Computed values

crystal; space group; case; method; remark; result
AlInN2; No. 8; +0.8% isotropic strain within the (001) plane; PBE; -; hole effective mass (harmonic mean over directions) 0.499 m₀
Ta2NaLiO6; No. 123; -; PBE; doubtful; hole effective mass (harmonic mean over directions) 1.716 m₀
Ge3Si13; Cm; +1% uniaxial strain along [100]; GFN1-xTB (tight binding); -; "hole effective mass (harmonic mean over directions) 0.257 m₀; ΔE vs. the undeformed cell 0.918 meV per atom; stress along the uniaxial loading direction (positive for tension) 1.316 GPa"
InB2N3; No. 38; -; revPBE; doubtful; hole effective mass (harmonic mean over directions) 0.713 m₀
gallium selenide; -; isolated sheet; LDA; -; hole effective mass (harmonic mean over directions) 2.979 m₀
potassium tantalate; No. 221; -3.6% isotropic strain within the (001) plane; SCAN; doubtful; hole effective mass (harmonic mean over directions) 1.416 m₀
cadmium pyroantimonate; No. 227; -; PBEsol; doubtful; hole effective mass (harmonic mean over directions) 2.942 m₀
NbYZn2O6; No. 9; -; r2SCAN; doubtful; hole effective mass (harmonic mean over directions) 2.760 m₀
ZnCdTe2; No. 160; uniaxially strained by +2% along [11-20]; GLLB-SC; -; hole effective mass (harmonic mean over directions) 0.197 m₀
InCdS2Cl; No. 10; -; LDA; -; hole effective mass (harmonic mean over directions) 0.914 m₀
SnSiSSe3; P3m1; -; r²SCAN+D3(BJ); -; hole effective mass (harmonic mean over directions) 0.524 m₀
silica; No. 9; uniaxially strained by -3% along [100]; PBE+D3; doubtful; hole effective mass (harmonic mean over directions) 3.284 m₀